{"formula": "Mg2Cd4ZnSe7", "sg": "R3m", "case": "neutral Mg vacancy (site 2 of 2), 42-atom cell", "xc": "DFT-r2SCAN", "remark": "doubtful: the moment doesn't fit the electron count, so bands are partly filled on this k-mesh", "net spin moment of the cell [μB]": 1.757, "largest spin moment on one atom [μB]": 0.288}
{"formula": "tetragonal Cs₂MoF₅", "sg": "#123", "case": "neutral Cs self-interstitial, 32 atoms per supercell", "xc": "DFT-r2SCAN", "remark": "doubtful", "net spin moment of the cell [μB]": 0.095, "largest spin moment on one atom [μB]": 2.383}
{"formula": "orthorhombic Na₃AlAs₂", "sg": "#72", "case": "substitutional Se on the As site, 1/16 substitution", "xc": "r²SCAN+rVV10", "remark": "doubtful: the moment doesn't fit the electron count, so bands are partly filled on this k-mesh", "net spin moment of the cell [μB]": 0.500, "largest spin moment on one atom [μB]": 0.033}
{"formula": "rhombohedral GaAl₆P₄As₃", "sg": "#160", "case": "neutral vacant As site (site 1 of 3), 42 atoms per supercell", "xc": "DFT (LDA)", "remark": "doubtful: the moment doesn't fit the electron count, so bands are partly filled on this k-mesh", "net spin moment of the cell [μB]": 0.749, "largest spin moment on one atom [μB]": 0.227}
{"formula": "monoclinic ordered ZnS₀.₃₇₅Se₀.₅Te₀.₁₂₅", "sg": "#6", "case": "substitutional Sb on the S site (site 1 of 3), 1/6 substitution", "xc": "HLE16", "remark": "doubtful: the moment doesn't fit the electron count, so bands are partly filled on this k-mesh", "net spin moment of the cell [μB]": 0.775, "largest spin moment on one atom [μB]": 0.236}
{"formula": "cubic Yb₄Rh₇As₆", "sg": "#229", "case": "neutral vacant Yb site, 34 atoms per supercell", "xc": "DFT-r2SCAN", "remark": "doubtful; 4f moments left out", "net spin moment of the cell [μB]": 0.000}
{"formula": "trigonal Sr₃ScFe₂O₉", "sg": "#164", "case": "substitutional Ba on the Sr site (site 2 of 2), 1/9 substitution", "xc": "HISS", "net spin moment of the cell [μB]": 21, "largest spin moment on one atom [μB]": 3.571}
{"formula": "Ru2CoCu", "sg": "P-6m2", "case": "neutral Cu-on-Co antisite, 36-atom cell", "xc": "SOGGA", "remark": "doubtful", "net spin moment of the cell [μB]": 7.198}
{"formula": "palmierite-type Sr₃V₂O₈", "case": "substitutional Al on the vanadium site, 25% Al doping", "xc": "r²SCAN+D3(BJ)-ATM", "net spin moment of the cell [μB]": 2}
{"formula": "trigonal GaAl₂N₃", "sg": "#157", "case": "neutral vacant Al site (site 2 of 2), 36 atoms per supercell", "xc": "Hartree-Fock", "net spin moment of the cell [μB]": 3, "largest spin moment on one atom [μB]": 0.657}
{"formula": "α-PbO2-type GeO₂", "case": "substitutional Cu on the Ge site, 1/8 substitution", "xc": "DFT-PBEsol", "net spin moment of the cell [μB]": 1, "largest spin moment on one atom [μB]": 0.491}
{"formula": "2H-AlN", "case": "substitutional Cr on the Al site, 1/36 substitution", "xc": "HLE16", "net spin moment of the cell [μB]": 3, "largest spin moment on one atom [μB]": 3.275}
{"formula": "Pb3Sn3S4Se2", "sg": "P3m1", "case": "neutral Pb-on-Se antisite (next to 6 Sn), 36-atom cell", "xc": "DFT-r2SCAN", "remark": "doubtful", "net spin moment of the cell [μB]": 0.444, "largest spin moment on one atom [μB]": 0.056}
{"formula": "CaP2O4H4", "sg": "C2/c", "case": "N substituting for O (2-fold site), 1 in 16", "xc": "DFT (LDA)", "net spin moment of the cell [μB]": 1, "largest spin moment on one atom [μB]": 0.776}
{"formula": "half-Heusler TiRhSb", "sg": "F-43m", "case": "Sc substituting for Ti, 1 in 8", "xc": "TASK", "remark": "doubtful", "net spin moment of the cell [μB]": 0.410, "largest spin moment on one atom [μB]": 0.064}
{"formula": "tetragonal ZrF₄", "sg": "#141", "case": "substitutional Ta on the Zr site, 1/8 substitution", "xc": "AM05", "net spin moment of the cell [μB]": 1, "largest spin moment on one atom [μB]": 0.738}
{"formula": "rhombohedral Ca₂NH", "sg": "#166", "case": "neutral vacant Ca site, 28 atoms per supercell", "xc": "DFT-PBEsol", "net spin moment of the cell [μB]": 2, "largest spin moment on one atom [μB]": 0.467}
{"formula": "MgCdSSe", "sg": "P3m1", "case": "Ag substituting for Mg (next to 4 Se), 1 in 8", "xc": "DFT-r2SCAN", "remark": "doubtful: the moment doesn't fit the electron count, so bands are partly filled on this k-mesh", "net spin moment of the cell [μB]": 0.778, "largest spin moment on one atom [μB]": 0.143}
{"formula": "tetragonal NpOSe", "sg": "#129", "case": "substitutional Cl on the Se site, 1/8 substitution", "xc": "DFT-HSE06", "net spin moment of the cell [μB]": 25, "largest spin moment on one atom [μB]": 2.977}
{"formula": "rhombohedral Ba₃As₂O₈", "sg": "#166", "case": "substitutional H on the O site (2-fold site), 1/16 substitution", "xc": "DFT-PBEsol", "net spin moment of the cell [μB]": 1}
{"formula": "Mg2Zn5O7", "sg": "R-3m", "case": "Al substituting for Zn (site 2 of 3), 20% Al", "xc": "SCAN0", "remark": "doubtful", "net spin moment of the cell [μB]": 0.125, "largest spin moment on one atom [μB]": 0.047}
{"formula": "K2NiF4-type Ca₂SiO₄", "case": "substitutional Mo on the Si site, 1/5 substitution", "xc": "r²SCAN+rVV10", "net spin moment of the cell [μB]": 2, "largest spin moment on one atom [μB]": 1.159}
{"formula": "tetragonal V₄CrFe₃", "sg": "#123", "case": "neutral vacant Cr site, 32 atoms per supercell", "xc": "vdW-DF2", "remark": "doubtful", "net spin moment of the cell [μB]": 7.692}
{"formula": "rhombohedral PbSnS₂", "sg": "#166", "case": "neutral antisite Pb on the S sublattice (next to 6 Pb), 32 atoms per supercell", "xc": "r²SCAN+rVV10", "remark": "doubtful: the moment doesn't fit the electron count, so bands are partly filled on this k-mesh", "net spin moment of the cell [μB]": 0.516, "largest spin moment on one atom [μB]": 0.059}